Calculated properties

the reactant complex of the gas-phase oxidative addition Ir(Me-amd)(CO)2 + CH3CH2I → Ir(Me-amd)(C2H5)I(CO)2 (singlet; Me-amd: N,N'-dimethylacetamidinate) was studied in ωB97X-D3(BJ), where its entropy with respect to the infinitely separated reactants (298 K, 1 bar) equals -163.6 J/(mol K) and its q_Hirshfeld (first reactant fragment) equals 0.00 e. Within ωB97X-D3(BJ), the product complex of the gas-phase ligand exchange TaH2F3 + AlH3 → TaH3F2 + AlH2F (singlet) is found to have an entropy with respect to the infinitely separated reactants (298 K, 1 bar) of -141.5 J/(mol K), a Ta–Al bond length (additional bond between the reactants) of 2.78 angstrom, a Ta-Al Mayer bond order (extra bond between the reactants) of 0.47, a Ta–H bond length (additional bond between the reactants) of 1.91 angstrom, a Ta-H Mayer bond order (extra bond between the reactants) of 0.49 and a H–Al bond length (additional bond between the reactants) of 1.69 angstrom. Within ωB97X-D3(BJ), the reactant complex of the gas-phase reaction MoCp2 + Si(OH)2(OSiH3)2 → MoH(OSi(OH)(OSiH3)2)Cp2 (triplet; second reactant: a molecular model of a geminal silanol; surface modeled: silica) is found to have an entropy with respect to the infinitely separated reactants (298 K, 1 bar) of -178.7 J/(mol K), a q_Hirshfeld (first reactant fragment) of 0.09 e and a net spin population on the first reactant fragment of 1.96. Within ωB97X-D3(BJ), the reactant-side complex (gas-phase ligand exchange, WBr5 + SiH3N(CH3)2 → W(N(CH3)2)Br4 + SiH3Br) (2S+1 = 2) is found to have an entropy with respect to the infinitely separated reactants (298 K, 1 bar) of -207.1 J/(mol K), a q_Hirshfeld (first reactant fragment) of -0.14 e and a net spin population on the first reactant fragment of 0.98.